{"formula": "zinc-blende aluminum phosphide", "sg": "F4̄3m", "case": "uniaxial [001] strain of +1.5%, laterally clamped", "xc": "LDA", "computed direct gap Eg,dir [eV]": 3.054, "expt.": "unstrained AlP (zincblende, F-43m): smallest direct gap = 3.62 eV (298 K)"}